Simulation summary

At the r²SCAN+rVV10 level, a (11-20)-oriented surface of GaAl3AsSb3 [R3m, no. 160] (6.5 Å film) (remark: doubtful: it includes the strain energy of another functional's geometry) shows a surface energy of 0.8 J/m2.
At the SevenNet-l3i5 (machine-learned potential) level, a (001)-oriented surface of Cr2VAs2I2 [C2/m, no. 12] (18.4 Å film) shows a surface energy of 0.1 J/m2.
According to SevenNet-0 (machine-learned potential), a (10-10)-oriented surface of W2Mo [P-3m1, no. 164] (7.7 Å film) has a surface energy of 4.4 J/m2.
At the LDA level, a (010)-oriented surface of TaAl [Cmmm, no. 65] (6.3 Å film) (remark: doubtful: it includes the strain energy of another functional's geometry) shows a surface energy of 2.3 J/m2.
According to LDA, a (001)-oriented surface of caesium selenide (Cs2Se) [Pnma, no. 62] (21.4 Å film) (remark: doubtful: it includes the strain energy of another functional's geometry) has a surface energy of 0.2 J/m2.
According to PBE+D3, a (11-20)-oriented surface of CuPt-ordered Ga0.5Al0.5As (12.1 Å film) (remark: doubtful: it includes the strain energy of another functional's geometry) has a surface energy of 0.8 J/m2.
According to SevenNet-0 (machine-learned potential), a (100)-oriented surface of ordered Sn0.5Ge0.5 [Fmmm, no. 69] (11.0 Å film) has a surface energy of 0.2 J/m2.
At the PBE+D3(BJ) level, a (11-20)-oriented surface of In2NP [P3m1, no. 156] (3.8 Å film) (remark: doubtful: it includes the strain energy of another functional's geometry) shows a surface energy of 0.6 J/m2.
At the PET-OMAD-S (machine-learned potential) level, a (11-20)-oriented surface of ordered Mg0.75Zn0.25S [R-3m, no. 166] (7.3 Å film) shows a surface energy of 0.8 J/m2.
Measurements on NbC (Fm-3m) find a mean surface energy of 2.35 J/m². At the SevenNet-l3i5 (machine-learned potential) level, a (001)-oriented surface of rock salt niobium(IV) carbide (11.2 Å film) shows a surface energy of 1.6 J/m2.
According to r²SCAN, a (100)-oriented surface of ordered In0.75Ga0.25Te [I-42m, no. 121] (8.3 Å film) has a surface energy of 0.2 J/m2.
According to r²SCAN, a (010)-oriented surface of TiVO4 [Pc, no. 7] (4.6 Å film) (remark: doubtful: it includes the strain energy of another functional's geometry) has a surface energy of 0.9 J/m2.
According to SevenNet-0+D3(BJ) (machine-learned potential), a (001)-oriented surface of Mg2ZnO3 [Immm, no. 71] (18.2 Å film) has a surface energy of 2.5 J/m2.
According to PET-MAD-S 1.6 (machine-learned potential), a (11-20)-oriented surface of copper aluminum telluride (CuAlTe2) [R-3m, no. 166] (8.0 Å film) has a surface energy of 0.1 J/m2.
At the GGA-PBE level, a (110)-oriented surface of half-Heusler ZrCoBi (11.0 Å film) shows a surface energy of 1.5 J/m2.
At the GGA-PBEsol level, a (11-20)-oriented surface of CdHgSTe [P3m1, no. 156] (8.7 Å film) shows a surface energy of 0.1 J/m2.
At the GGA-PBEsol level, a (10-10)-oriented surface of anti-CdI2-type tantalum hemicarbide (16.1 Å film) shows a surface energy of 4.0 J/m2.
According to rev-vdW-DF2, a (100)-oriented surface of BaMnGe [P4/nmm, no. 129] (9.9 Å film) (remark: doubtful: it includes the strain energy of another functional's geometry) has a surface energy of 0.9 J/m2.
At the r²SCAN level, the (100) surface of PtPdSi [C2/m] (9.8 Å film) (remark: doubtful: it includes the strain energy of another functional's geometry) shows a surface energy of 1.3 J/m2.
According to GGA-PBE, the (010) surface of HfZrTiN3 [Imm2] (6.7 Å film) has a surface energy of 1.3 J/m2.
At the GGA-PBEsol level, a (001)-oriented surface of TiNbN2 [I4_1/amd, no. 141] (8.6 Å film) shows a surface energy of 1.5 J/m2.
According to GGA-PBE, the (110) surface of chalcopyrite AgInSe2 [I-42d] (10.9 Å film) has a surface energy of 0.3 J/m2.
At the PET-MAD-S 1.6 (machine-learned potential) level, a (10-10)-oriented surface of Pt2Al3 [P-3m1, no. 164] (10.9 Å film) shows a surface energy of 2.0 J/m2.
At the GGA-PBEsol level, a (11-20)-oriented surface of AuPdSn2 [P-3m1, no. 164] (6.3 Å film) (remark: doubtful: it includes the strain energy of another functional's geometry) shows a surface energy of 0.9 J/m2.
At the PET-OMat-S (machine-learned potential) level, a (100)-oriented surface of zirconium cobalt hydride (ZrCoH3) [Cmcm, no. 63] (5.3 Å film) shows a surface energy of 1.6 J/m2.
At the PET-OMat-S (machine-learned potential) level, a (11-20)-oriented surface of In3Ga2AsSb4 [R3m, no. 160] (6.8 Å film) shows a surface energy of 0.4 J/m2.
According to GGA-PBE, a (0001)-oriented surface of FeCo2 [P-3m1, no. 164] (12.3 Å film) has a surface energy of 2.2 J/m2.
According to PET-MAD-S 1.6+D3(BJ) (machine-learned potential), a (11-20)-oriented surface of InGa2Al2As5 [R3m, no. 160] (8.2 Å film) has a surface energy of 0.8 J/m2.
According to PET-OMAD-S (machine-learned potential), a (110)-oriented surface of TiAgAl2 [P4/mmm, no. 123] (8.1 Å film) has a surface energy of 1.5 J/m2.
Experimentally, SrF2 (fluorite, Fm-3m) has a surface energy of 0.26 J/m² (controlled cleavage). According to GGA-PBE, a (110)-oriented surface of strontiofluorite (strontium fluoride) (14.3 Å film) (remark: doubtful: it includes the strain energy of another functional's geometry) has a surface energy of 0.5 J/m2.
According to PET-OMAD-S (machine-learned potential), a (11-20)-oriented surface of RuRh [R-3m, no. 166] (5.3 Å film) has a surface energy of 2.9 J/m2.
According to PBE+D3(BJ), a (10-11)-oriented surface of trigonal tellurium [P3_121, no. 152] (11.6 Å film) (remark: doubtful: it includes the strain energy of another functional's geometry) has a surface energy of 0.8 J/m2.